DFT results

H interstitial near the amorphous ZrO2/amorphous Al2O3 interface, 1.4 Å into the amorphous Al2O3 from interface 2, bonded to 1 O at charge +1, bonded to 1 Zr at charge -1
functional: TASK
remark: one site in one model; shallow levels aren't counted; includes a wider rearrangement of the stack; its depth differs with its charge
thermodynamically stable charge state with EF at the valence band maximum of amorphous ZrO2: 1 e
stable charge state at the CBM of amorphous ZrO2: -1 e